DFT results

We ran PBE0 on rhombohedral HfZrSnS<sub>6</sub> (space group R-3) (on the lattice of HfTiSnS6) and found that its computed band gap E<sub>g</sub> is 2.07 eV.